K3Ag2AuAs2 (P1) by HSE06 → E_f -0.46 eV/atom
Hf4CoNi3Ge4 (I-42m) by PET-OMat-S (machine-learned potential) → E_f -0.66 eV/atom
CaMgPt₄ (F4̄3m, no. 216) by PBEsol → E_f -0.73 eV/atom
Mg₂SnSe₄ (Cmc2₁, no. 36) by HSE06 → E_f -0.89 eV/atom